Calculations on an O atom (bonded to 2 In, 1 Ga and 1 Zn at 1.93 to 2.26 Å) in amorphous In-Ga-Zn-O (In:Ga:Zn = 4:2:3) (defect-free, quenched sample 2) with r2SCAN with semicore states (remark: such values missed their lab check; a learned potential made the glass) yield a NQCC C_Q for ¹⁷O of 2.76 MHz. Calculations on Co on Al's site in zinc-blende AlAs [F-43m] (in the growth that favours it most, with chemical potentials relative to the elements of -0.17 eV for Co and -0.91 eV for Al) with r2SCAN with HSE06 band edges (remark: the defect may not keep this charge in a larger cell; not checked against measurements) yield a formation energy in the +1 charge state with the Fermi level at the valence band maximum of 1.67 eV. With transition-state theory on r2SCAN+rVV10, we obtain for the reaction Ru(EtCp)* + H2 → RuH(EtCp)* + H* (with that H on an atom that held the fragment) on methylated amorphous SiO2 (a model of SiOCH), with 2.8 Si-CH3 and 1.4 OH per nm², carrying the product of O-H* + Ru(EtCp)2 → O-Ru(EtCp)* + EtCpH (1.45 nm² cell, gas at 10 Pa) (remark: not checked against measurements; one patch of a glass that a learned potential made; the precursor's own reaction is doubtful; the product can fall back, so it assumes a further step that takes 1 s; the slab may have a lower form) a log10(r$_{net}$ / s⁻¹) per site at 150 °C, competing reactions neglected of -16.0, a log10(r$_{net}$ / s⁻¹) per site at 250 °C, competing reactions neglected of -14.9, a log10(r$_{net}$ / s⁻¹) per site at 350 °C, competing reactions neglected of -14.2 and a log10(r$_{net}$ / s⁻¹) per site at 450 °C, competing reactions neglected of -13.6. With ωB97M-V//ωB97X-D3(BJ), we obtain for gaseous MnCp(OH) (name: (cyclopentadienyl)(hydroxo)manganese) (remark: not checked against measurements; spin-contaminated) a first vertical ionization energy of 8.01 eV. Calculations on an O atom (bonded to 1 In and 3 Zn; 3.99 Å from the defect) at interstitial H (charge +1; as a hydroxyl; nearest metals Zn at 2.3 Å, Ga at 2.4 Å, Zn at 2.4 Å, In at 2.6 Å and Zn at 2.7 Å) in amorphous InGaZnO4 (cooled at 3 K/ps) with HSE06 on r2SCAN geometries (remark: such values missed their lab check; a learned potential made the glass; the sign means little, as η is near 1) yield a NQCC C_Q for ¹⁷O of 2.57 MHz. Calculations on Ga$_{2}$O$_{3}$ [C2/m, monoclinic] (β-gallia-type structure, axes b < c < a, β = 104°, in biaxial tension in (100), equal strains in the plane, free along its normal) with r2SCAN (remark: past the first instability in r2SCAN) yield a ΔV/V$_{0}$ at 8% biaxial strain of 6.8 %, a ΔV/V$_{0}$ at 8.6% biaxial strain of 7.7 %, a ΔV/V$_{0}$ at 9% biaxial strain of 8.3 %, a ΔV/V$_{0}$ at 9.2% biaxial strain of 8.8 %, a ΔV/V$_{0}$ at 9.5% biaxial strain of 9.2 % and a ΔV/V$_{0}$ at 10% biaxial strain of 10.4 %. Calculations on CH$_{3}$F on the Si-terminated (110) surface of Mo$_{3}$Si with optB88-vdW//rev-vdW-DF2 (remark: the same calculation in rev-vdW-DF2 missed its lab check on binding energies) yield a harmonic Gibbs free energy of adsorption at 10 Pa and 200 °C of 0.71 eV, a harmonic Gibbs free energy of adsorption at 10 Pa and 300 °C of 0.91 eV and a harmonic Gibbs free energy of adsorption at 10 Pa and 400 °C of 1.12 eV. With transition-state theory on HSE06-D3(BJ)//r2SCAN+rVV10, we obtain for the reaction O-H* + MoO2Cl2 → O-MoO2Cl* + HCl at a full inhibitor layer of aniline (bound by aniline + OH* → C6H6N* + H2O; 4.5 per nm²) on amorphous Al$_{2}$O$_{3}$ film surface with an areal OH density of 7.2/nm² (1.11 nm² cell, gas at 10 Pa) (remark: not checked against measurements; an unconfirmed saddle; one patch of a glass that a learned potential made; the slab has a lower form; with estimated vibrations) a log10 of the surface reaction rate constant relative to the adsorbed state, k in s⁻¹, T = 400 °C of -3.6.